Calculated properties

| crystal | symmetry | case | theory | remark | theoretical E_gap [eV] |
|---|---|---|---|---|---|
| SiSn | P-3m1 | +2% [11-20] uniaxial strain | GW (G₀W₀@r2SCAN) | doubtful | 0.55 |
| Cr5Al | C2/m | - | BEEF-vdW | - | 0.00 |